First-principles data

At the r2SCAN+rVV10 level, monoclinic Ca1 Cl6 Mg1 Tl2 (No. 12) shows an effective mass of electrons of 0.51 mₑ. At the r2SCAN meta-GGA level, CrPd12Sb3 (P4/mmm) shows a Cr spin moment magnitude (with SOC) of 3.59 μ_B. At the r2SCAN+U shifted to the HSE06 gap level, MnTi2O4 (I41/a) shows a refractive index at 589 nm (E ⊥ c) of 2.42 and a real part of the refractive index for E ∥ c at 589 nm of 2.45. At the r2SCAN meta-GGA level, Y3CuAl3Ge2 (P-62m) shows an absorptive part of the interband relative permittivity at 0.5 eV of 31, an absorptive part of the interband relative permittivity at 0.75 eV of 15, an absorptive part of the interband relative permittivity at 1 eV of 15, an absorptive part of the interband relative permittivity at 1.25 eV of 22, an absorptive part of the interband relative permittivity at 1.5 eV of 38 and an absorptive part of the interband relative permittivity at 2 eV of 26.